DFT results

Calculations on the reaction P=O + H2 → P(H)-OH of one molecule with one P=O bond in B- and P-doped silica glass with B:P:Si = 3:2:14 (simulated as Si28B6P4O75) (at one 1.46 Å bond picked as typical, with the attacked P bonded to 4 O, and the double bond's O to 1 P, before the molecule comes) with r2SCAN+rVV10 (remark: the glass is a bond-switching model) yield a Bader charge of the attacked P of 3.76 e and a Bader charge of the double bond's O of -1.46 e.